First-principles data

[DFT-PBEsol] Nb₅V₃C₃N₅ (space group P3m1), O substitutional on N (site 3 of 5), 20% O: D(E) averaged from about 0.4 eV below to about 0.4 eV above EF = 0.394 states/eV per atom
[r²SCAN+SOC] Ru₅Ni₂Al₇ (space group P4/mmm): D(E) averaged from about 0.4 eV below to about 0.4 eV above EF = 0.539 states/eV per atom
[DFT-r2SCAN] MnFe₃Se₄ (space group P4̄2m), P substitutional on Se, 1 in 16 (remark: doubtful: the cells may be in different spin or electronic states, so their differences needn't come from the stated change): D(E) averaged from about 0.4 eV below to about 0.4 eV above EF = 0.507 states/eV per atom, spin polarization near EF = -23.49 %, M_tot per cell = 0.605 Bohr magnetons
[DFT-PBEsol] Ca3Pd9B2Ge (space group P-3): D(E) averaged from about 0.4 eV below to about 0.4 eV above EF = 0.332 states/eV per atom
[r²SCAN-L] Zr₁₀NiSnSb₄ (space group C2), neutral Zr vacancy (15-fold site), 32-atom cell: D(E) averaged from about 0.4 eV below to about 0.4 eV above EF = 0.912 states/eV per atom
[TPSS] Ca₂Mg₆Y (space group P6/mmm): D(E) averaged from about 0.4 eV below to about 0.4 eV above EF = 0.836 states/eV per atom
[DFT-PBEsol] Pd2Cu4Ag (space group Cm): D(E) averaged from about 0.4 eV below to about 0.4 eV above EF = 0.319 states/eV per atom, formation energy referenced to the C2/m phases of Pd₂Ag₅ and Pd₂Cu₅ = 35.88 meV/atom
[r²SCAN+D3(BJ)] Hf4S3Se4Te (space group P3m1): D(E) averaged from about 0.4 eV below to about 0.4 eV above EF = 0.180 states/eV per atom
[DFT (LDA)] rhombohedral B₁₃C₂: D(E) averaged from about 0.4 eV below to about 0.4 eV above EF = 0.218 states/eV per atom
[r²SCAN+SOC] La₃Zn₂Ga (space group P4/mmm): D(E) averaged from about 0.4 eV below to about 0.4 eV above EF = 0.868 states/eV per atom
[AM05] NbPtSi (space group Pnma), Co substituting for Pt, 25% Co: D(E) averaged from about 0.4 eV below to about 0.4 eV above EF = 0.573 states/eV per atom
[r²SCAN+D3(BJ)-ATM] ZrPt₂Se₄Te₂ (space group P3m1), Ta substitutional on Zr, 1 in 4: D(E) averaged from about 0.4 eV below to about 0.4 eV above EF = 0.268 states/eV per atom
[DFT-PBEsol] Ir₁₂Sn₃Ge (space group P4̄2m): D(E) averaged from about 0.4 eV below to about 0.4 eV above EF = 0.699 states/eV per atom
[HLE17] Ba₂S (space group P4/nmm), neutral S self-interstitial, 24-atom cell: D(E) averaged from about 0.4 eV below to about 0.4 eV above EF = 0.803 states/eV per atom
[DFT-HSE06] Hf₂TiPt₉ (space group P4/mmm), neutral Pt vacancy (site 3 of 4), 24-atom cell: D(E) averaged from about 0.4 eV below to about 0.4 eV above EF = 0.256 states/eV per atom
[DFT (LDA)] RuRh2Al3 (space group P4/mmm), In substituting for Al (8-fold site), 1 in 12: D(E) averaged from about 0.4 eV below to about 0.4 eV above EF = 0.327 states/eV per atom